DFT results

clean TiN(100) surface, one impact of a neutral 25 eV F atom, perpendicular impact aimed 0.1 Å from the highest Ti atom, trajectory 0.10 Å from an Ti 0.2 Å deep and 0.10 Å from an N 2.2 Å deep, slab temperature 0 K, depth increasing into the slab from zero at the host's highest atom, negative above it by r²SCAN molecular dynamics (remark: one trajectory, not a mean) -> kinetic energy of the substrate at t = 0.5 fs 0.00 eV, kinetic energy of the substrate at t = 4.2 fs 0.03 eV, kinetic energy of the substrate at t = 7.9 fs 0.14 eV, kinetic energy of the substrate at t = 12.5 fs 1.69 eV, kinetic energy of the substrate at t = 13.3 fs 4.20 eV, kinetic energy of the substrate at t = 21.5 fs 14.47 eV
bare (110) face of W, one impact of a neutral 35 eV Ar atom, arriving at 90° to the surface plane, directed at a point 0.1 Å from the center of the broadest gap among the uppermost atoms, line of approach 1.57 and 1.73 Å from two top tungsten atoms, target at 0 K, depths beneath the host's outermost atom, negative toward the vacuum by r²SCAN molecular dynamics (remark: one trajectory, not a mean) -> kinetic energy of the substrate at t = 697 fs 6.04 eV
H-passivated Si(111) (one H per top Si) after 5.2 per nm² of H-to-Cl exchange, one impact of a neutral 25 eV Ar atom, normal incidence at 0 K, aimed 0.1 Å off the highest Si, the path missing an H 1.5 Å above the top by 0.10 Å and a top-level Si by 0.10 Å, z measured downward from the host's highest atom, negative above it by r²SCAN molecular dynamics (remark: one trajectory, not a mean) -> kinetic energy of the substrate at t = 35.1 fs 7.45 eV, kinetic energy of the substrate at t = 46.5 fs 11.10 eV, kinetic energy of the substrate at t = 110 fs 4.81 eV, kinetic energy of the substrate at t = 193.6 fs 2.99 eV, kinetic energy of the substrate at t = 268.4 fs 2.40 eV, kinetic energy of the substrate at t = 308 fs 1.92 eV
a-SiO2 with 1.4 free OH/nm², one impact of a neutral 25 eV H atom, normal incidence, impact parameters 0.34 Å to O (0.6 Å deep) and 1.46 Å to Si (1.2 Å deep), slab at 0 K, depth measured from the topmost host atom, positive inward by r²SCAN molecular dynamics (remark: one trajectory, not a mean; a learned potential made the glass) -> kinetic energy of the substrate at t = 88.9 fs 2.06 eV
fluorinated monoclinic HfO2(-111) at a coverage of 18.3 F nm⁻², one impact of a neutral 25 eV He atom, normal impact, in-plane distance from the aim point 1.14 Å for F (height 1.0 Å) and 1.30 Å for Hf (depth 0.5 Å), sample at 0 K, depths referenced to the topmost host atom, negative outward by r²SCAN molecular dynamics (remark: the total energy wasn't well conserved; one trajectory, not a mean) -> kinetic energy of the substrate at t = 312.8 fs 4.85 eV
(2×1) O overlayer of 0.5 ML coverage on Mo(110), O in threefold hollows, one impact of a neutral 25 eV Ar atom, incident along the surface normal, impact point 0.1 Å from the centre of the widest gap among the topmost atoms, path 1.57 Å from Mo at 0.1 Å below the top and 1.60 Å from Mo at 0.1 Å below the top, substrate at 0 K, depths relative to the highest host atom, positive downward by r²SCAN molecular dynamics (remark: one trajectory, not a mean) -> kinetic energy of the substrate at t = 1.2 fs 0.00 eV, kinetic energy of the substrate at t = 7.1 fs 0.00 eV, kinetic energy of the substrate at t = 13 fs 0.00 eV, kinetic energy of the substrate at t = 19.1 fs 0.01 eV, kinetic energy of the substrate at t = 25.4 fs 0.15 eV, kinetic energy of the substrate at t = 31.5 fs 1.34 eV
bare Cu(110), one impact of a neutral 25 eV Ar atom, incident along the normal, on a line that passes 1.25 Å from Cu at the top and 1.01 Å from Cu 1.1 Å below the top, slab at 0 K, depths below the host's highest atom, negative above it by r²SCAN molecular dynamics (remark: one trajectory, not a mean) -> kinetic energy of the substrate at t = 174.7 fs 6.41 eV
β-Si3N4(0001) with 6.0 NH2 and 6.0 NH per nm², after adding 5.3 HCl per nm², one impact of a neutral 25 eV Ar atom, incident along the normal, aimed at a point 0.1 Å from the highest Si atom, on a line that passes 1.22 Å from H 4.1 Å above the top and 0.33 Å from H 3.1 Å above the top, slab at 0 K, depths below the host's highest atom, negative above it by r²SCAN molecular dynamics (remark: the total energy wasn't well conserved; one trajectory, not a mean) -> kinetic energy of the substrate at t = 35.6 fs 12.82 eV, kinetic energy of the substrate at t = 45.7 fs 13.30 eV, kinetic energy of the substrate at t = 82.1 fs 10.85 eV, kinetic energy of the substrate at t = 158.3 fs 8.58 eV, kinetic energy of the substrate at t = 228.5 fs 8.47 eV, kinetic energy of the substrate at t = 271.9 fs 7.04 eV